DFT results

K3NaN4O12 (R-3, #148) by r²SCANh => calculated band gap 3.9 eV
WBeCa2N4 (I-4, #82) by HSE06 => calculated band gap 3.8 eV